Calculated properties

Formula; Space group; Functional; Compression modulus [GPa]
TaTiCo2; P21/m; MACE-MPA-0 (machine-learned potential); 179